DFT results

compound  symmetry  case  functional  result
RbK2Se3  Amm2  -  r2SCAN+rVV10  E_form -1.11 eV atom⁻¹
Rb2NbVO6  C2/m, No. 12  -  r²SCAN  E_form -2.61 eV atom⁻¹
ZrCrB4  Cmmm, No. 65  wavelength: 633, thickness: 10  r2SCAN, from the optical spectrum  plasma frequency of the conduction electrons 3.06 eV
NaCo2AuO4  P-6m2, No. 187  temperature: 300  r2SCAN+U  average κL at 300 K without isotope scattering (r2SCAN+U, phonon BTE) 39.49 W/(m·K); mean relative phonon linewidth at 300 K (r2SCAN+U) 0.6 %; coherence fraction κC/κL at 300 K (r2SCAN+U, BTE) 0.0 %; 4-phonon to total scattering rate ratio τ_4ph⁻¹/τ_tot⁻¹ for heat-carrying modes (phonon BTE, r2SCAN+U, 300 K) 9 %; mean free path at which the normalized cumulative κph reaches 0.5 at 300 K in r²SCAN+U BTE calculations 46.7 nm